Calculated properties

According to PBEsol, trigonal VTiN in P3m1 has an incompressibility of 226 GPa.
According to AM05, La2AsS in P4/mmm (remark: without LO-TO splitting) has a maximum zone-center phonon frequency (no LO-TO splitting) of 233 cm-1.
According to PBEsol, triclinic NbTaLi2O6 in P1 has an E_form of -2.65 eV atom⁻¹.
According to PBEsol, triclinic Ga2RbKF6 in P1 has a mean high-frequency relative permittivity of 2.231 and a long-wavelength refractive index n∞ averaged over polarisation directions of 1.494.
At the r2SCAN+rVV10 level, tetragonal Co2MgP2 in I4/mmm shows a D(E) averaged from about 0.2 eV below to about 0.2 eV above EF of 0.468 states/eV per atom.
At the MACE-MPA-0 (machine-learned potential) level, rhombohedral InZr2N in R3m shows a lowest zone-center optical phonon frequency (negative if imaginary) of 79.19 cm-1.
According to PET-OMAD-S (machine-learned potential), hexagonal SnTi2 in P6_3/mmc has an E_form of -0.41 eV atom⁻¹.
According to PBEsol, monoclinic Cu2Ba4AsP in P2/m (remark: doubtful: two programs disagree under PBEsol) has a hole eff. mass (directional harmonic avg.) of 1.452 m0.